DFT results

Ge(111):H with one H on every top-layer Ge atom, after uptake of 0.8 HF per nm², 1.25 nm² surface cell | RPBE//r2SCAN+rVV10 (remark: a rebuilt layer, which a real surface needn't reach; r2SCAN+rVV10 missed its lab check on level shifts) | shift of the vacuum level from the unmodified surface (against the potential deep in the slab): 0.48 eV
otherwise bare anatase TiO$_2$(001) slab carrying 1.6 adsorbed HCl per nm², 1.28 nm² surface cell | rev-vdW-DF2//r2SCAN+rVV10 (remark: a rebuilt layer, which a real surface needn't reach; the starting surface has a lower form) | shift of the vacuum level from the unmodified surface (against the potential deep in the slab): 0.86 eV
fluorinated m-ZrO$_2$(001) [7.5 bridging F nm⁻², 5.6 O nm⁻² → 2 F each], 1.07 nm² surface cell | rev-vdW-DF2//r2SCAN+rVV10 | shift of the vacuum level from the unmodified surface (against the potential deep in the slab): 1.13 eV
HCl/GaAs(110) (6.7 molecules nm⁻² adsorbed on the clean surface), 1.35 nm² surface cell | r2SCAN+rVV10 (remark: a rebuilt layer, which a real surface needn't reach; this method missed its lab check on level shifts) | shift of the vacuum level from the unmodified surface (against the potential deep in the slab): -0.47 eV
initially bare hexagonal La2O3(0001), after replacing 5.8 O per nm² by 2 Cl each, 1.20 nm² cell | r2SCAN+rVV10 (remark: a rebuilt layer, which a real surface needn't reach) | shift of the vacuum level from the unmodified surface (against the potential deep in the slab): 1.19 eV
14.9 F/nm² adsorbed on the initially bare 4H-SiC (11-20) surface, 1.07 nm² surface cell | HSE06//r2SCAN+rVV10 (remark: a rebuilt layer, which a real surface needn't reach; r2SCAN+rVV10 missed its lab check on level shifts) | shift of the vacuum level from the unmodified surface (against the potential deep in the slab): 2.18 eV
initially clean Si(100)-p(2×2) with buckled dimers after adsorption of 13.5 I atoms per nm², 1.18 nm² surface cell | rev-vdW-DF2//r2SCAN+rVV10 (remark: a rebuilt layer, which a real surface needn't reach; r2SCAN+rVV10 missed its lab check on level shifts) | shift of the vacuum level from the unmodified surface (against the potential deep in the slab): 0.60 eV
(0001)-oriented α-quartz SiO$_2$ with 2 Cl in place of each of 4.9 O atoms per nm² of its originally bare, siloxane-bridged surface, 1.44 nm² surface cell | RPBE//r2SCAN+rVV10 (remark: a rebuilt layer, which a real surface needn't reach) | shift of the vacuum level from the unmodified surface (against the potential deep in the slab): 0.12 eV
OH/H-terminated GaN(10-10) (OH on every top Ga, H on every top N) with 4.1 OH nm⁻² exchanged for Cl, 0.99 nm² surface cell | HSE06//r2SCAN+rVV10 | shift of the vacuum level from the unmodified surface (against the potential deep in the slab): 0.94 eV
initially clean w-ZnO(10-10) with 6.0 × 10¹⁴ adsorbed H atoms/cm², 1.34 nm² surface cell | rev-vdW-DF2//r2SCAN+rVV10 | shift of the vacuum level from the unmodified surface (against the potential deep in the slab): 0.31 eV
previously adsorbate-free (110) face of rutile-structure SnO$_2$ loaded with 4.7 HBr per square nanometer, 1.29 nm² surface cell | RPBE//r2SCAN+rVV10 (remark: sensitive to the slab's thickness) | shift of the vacuum level from the unmodified surface (against the potential deep in the slab): -0.68 eV
InP(110) slab, initially bare, with F surface coverage of 20.4 atoms per square nanometre, 1.47 nm² surface cell | RPBE//r2SCAN+rVV10 (remark: a rebuilt layer, which a real surface needn't reach; r2SCAN+rVV10 missed its lab check on level shifts) | shift of the vacuum level from the unmodified surface (against the potential deep in the slab): 1.04 eV